DFT results

rev-vdW-DF2 predicts that dissociation of adsorbed SiH<sub>2</sub>F<sub>2</sub> into SiH<sub>2</sub>F* and F* on Si-terminated NiSi<sub>2</sub>(111) (remark: not checked against measurements) has an energy of reaction with all species adsorbed separately of -0.57 eV.

r2SCAN+rVV10//rev-vdW-DF2 gives the reaction N2H4* → 2 NH2* on Ru(0001) precovered with 1.3 PhEt per nm² (1.59 nm² cell, PhEt: ethylbenzene) (remark: not checked against measurements) an energy of reaction with all species adsorbed separately of -1.81 eV.

rev-vdW-DF2 on r2SCAN+rVV10 geometries predicts that the reaction Si-O + HF → Si-F + H-O of one molecule with one Si-O bond in Zn<sub>2</sub>SiO<sub>4</sub> glass (avg. over 3 typical bond sites) (remark: the same calculation in r2SCAN+rVV10 missed its lab check on reaction energies; a learned potential made the glass; the search is unsure in glasses with a metal; many such bonds gave no path; at some sites the attacked bond doesn't fully break) has a reaction energy ΔE referenced to the isolated molecule and the bare glass, negative if favorable of 0.04 eV.

rev-vdW-DF2 predicts that CH<sub>3</sub>OH* + Br* -> CH<sub>3</sub>O* + HBr* on Mo (110) (remark: not checked against measurements) has an energy of reaction with all species adsorbed separately of 0.98 eV.

RPBE//rev-vdW-DF2 gives the reaction RhCl(PF3)2* + H* → Rh(PF3)2* + HCl* on Al/Rh-terminated RhAl(110) (remark: this method puts whole depositions too far uphill) an energy of reaction with all species adsorbed separately of 0.33 eV.

r2SCAN+rVV10//rev-vdW-DF2 gives the reaction H2* + I* → HI* + H* on Mo/N-terminated β-Mo2N(001) (remark: not checked against measurements) an energy of reaction with all species adsorbed separately of 2.21 eV.

HSE06-D3(BJ)//r2SCAN+rVV10 predicts that the reaction N-H* + HfCp2Cl2 → N-Hf(C5H5)2Cl* + HCl (HfCp2Cl2 = dichlorobis(cyclopentadienyl)hafnium) on NH<sub>2</sub>/NH-terminated amorphous Si<sub>3</sub>N<sub>4</sub> (4.3 NH<sub>2</sub>/nm², 4.3 NH/nm²) (1.16 nm² surface unit cell) (remark: not checked against measurements; its edge-sharing tetrahedra may be unusually reactive; one patch of a glass that a learned potential made; the slab has a lower form) has a ΔE<sub>r</sub> for non-interacting reactants going to non-interacting products of 0.37 eV.

r2SCAN+rVV10//rev-vdW-DF2 predicts that the reaction Al(CH3CH(CH2)CH3)2* + TiCpCl3* → Al(CH3CH(CH2)CH3)2Cl* + TiCpCl2* on Al-terminated γ-TiAl(110) (remark: this method puts whole depositions too far uphill; the energy of spin polarization is rev-vdW-DF2's; the slab's lower magnetic state isn't used) has an energy of reaction with all species adsorbed separately of -1.11 eV.

RPBE//rev-vdW-DF2 predicts that the reaction Al(CH3CH(CH2)CH3)(Me-amd)* → Al(Me-amd)* + CH3CH(CH2)CH3* on Al-terminated θ-CuAl2(001) (Me-amd: N,N'-dimethylacetamidinate) (remark: this method puts whole depositions too far uphill) has an energy of reaction with all species adsorbed separately of 0.23 eV.

r2SCAN+rVV10//rev-vdW-DF2 gives the splitting of surface-bound CCCC into 2 surface-bound C2 fragments on aluminum-terminated Al<sub>3</sub>Ti(110) (remark: not checked against measurements) an energy of reaction with all species adsorbed separately of 0.20 eV.

optB88-vdW//rev-vdW-DF2 predicts that CHCHCHCHCHO(ads) → CHCHCCHCHO(ads) + H(ads) on the Cu(111) surface (remark: not checked against measurements) has an energy of reaction with all species adsorbed separately of 0.48 eV.

rev-vdW-DF2 predicts that WOF<sub>4</sub>* + H* -> WOF<sub>3</sub>* + HF* on W (110) (remark: this method puts whole depositions too far uphill) has an energy of reaction with all species adsorbed separately of 0.85 eV.

optB88-vdW//rev-vdW-DF2 predicts that the surface reaction Pt(CH<sub>3</sub>)<sub>2</sub>(CO)<sub>2</sub>(a) → Pt(CH<sub>3</sub>)<sub>2</sub>(CO)(a) + CO(a) over Si-terminated PtSi(011) (axes b < a < c) (remark: this method puts whole depositions too far uphill) has an energy of reaction with all species adsorbed separately of 0.14 eV.

r2SCAN+rVV10 predicts that the reaction Si-F + H2 → Si-H + HF of one molecule with one Si-F bond in FSG dielectric (SiOF) with [F] = 7 at.% (Si<sub>36</sub>F<sub>8</sub>O<sub>68</sub>) (one representative scissile bond of 1.59 Å, first coordination shells: 1 F and 3 O around the attacked Si, 1 Si around the leaving F) (remark: this method missed its lab check on reaction energies; the glass is a bond-switching model) has a reaction energy (relative to the gas-phase molecule and pristine glass, by-product in the gas phase, negative if exothermic) of 1.51 eV.

optB88-vdW//r2SCAN+rVV10 predicts that the reaction MoF6 → MoF5* + F* at a full inhibitor layer of butylphosphonic acid (bound by BuPO3H2 + OH* → PC4H10O3* + H2O; 3.4 per nm²) on a-SiO<sub>2</sub> with a surface OH coverage of 4.1 per nm² (1.45 nm² surface unit cell) (remark: not checked against measurements; one patch of a glass that a learned potential made; the slab has a lower form) has an adsorbed-product state energy with respect to the isolated reactants of 0.18 eV.

r2SCAN+rVV10//rev-vdW-DF2 predicts that the elementary step *CHCHCHC → *CCHCHC + *H on the Si/Ti-terminated (131) facet of TiSi<sub>2</sub> (C54 structure, a < b < c) (remark: not checked against measurements) has an energy of reaction with all species adsorbed separately of 0.62 eV.

rev-vdW-DF2 predicts that the surface dissociation step SiF<sub>2</sub>I* + * → SiF<sub>2</sub>* + I* on Co/Si-terminated CoSi(100) (remark: not checked against measurements) has an energy of reaction with all species adsorbed separately of 0.18 eV.

RPBE//r2SCAN+rVV10 gives the reaction O-HfCl3* + H2O → O-HfCl2(OH)* + HCl (co-reactant's ligand exchange; following O-H* + HfCl4 → O-HfCl3* + HCl; the grafted Hf is bonded to two O and one OH of the surface) on OH-terminated amorphous Ta<sub>2</sub>O<sub>5</sub> (4.7 OH/nm²) (surface cell area 1.27 nm²) (remark: not checked against measurements; one patch of a glass that a learned potential made; other bonds change too) an energy change on going from the separated reactants to the separated products of 0.26 eV, a reaction energy from separated reactants to adsorbed products, before desorption of 0.13 eV and an E<sub>des</sub> (product) of 0.13 eV.

ωB97M-V//r2SCAN+rVV10 predicts that the etch step (*F)3(*O)2(*OH)HfF → the surface without it + HfF4(g) (HfF4 leaving; once the site has reacted with 4 HF) on clean m-HfO<sub>2</sub>(001) (surface unit cell of 1.06 nm²) (remark: not checked against measurements; it's only for a move to another site; the surface is metastable, as it has a lower form) has a ΔE to the adsorbed final state, prior to desorption of 0.96 eV.

RPBE//rev-vdW-DF2 gives the reaction SiHCl3* → SiHCl2* + Cl* on Si-terminated Mo5Si3(110) (remark: not checked against measurements) an energy of reaction with all species adsorbed separately of -1.60 eV.

r2SCAN+rVV10//rev-vdW-DF2 gives the reaction Al(CH3)(Cp)* → Al(Cp)* + CH3* on Al/Ir-terminated IrAl(110) (remark: this method puts whole depositions too far uphill) an energy of reaction with all species adsorbed separately of 0.64 eV.

rev-vdW-DF2//r2SCAN+rVV10 predicts that the etch step (*Si)2(*SiH)SiH + H2O2(g) → (*Si)2SiH(OH) + *SiH(OH) (H2O2 breaking the Si-Si dimer bond; biaxially strained by +2%) on Si(100)-(2×1), with one H on each dimer atom (1.23 nm² cell) (remark: not checked against measurements) has an energy of reaction (infinitely separated reactants to product) of -5.02 eV.

optB88-vdW//r2SCAN+rVV10 predicts that the reaction acetone → C3H5O* + H* (by C-H scission, on the surface's metal atoms) on clean TiN(100) surface (1.16 nm² surface unit cell) (remark: not checked against measurements) has an adsorbed-product state energy with respect to the isolated reactants of -1.05 eV.

rev-vdW-DF2 gives the surface step AlCl₃* + ScBr₃* → AlBrCl₃* + ScBr₂* on the Al/Sc-terminated (111) face of Al₃Sc (remark: this method puts whole depositions too far uphill) an energy of reaction with all species adsorbed separately of 1.34 eV.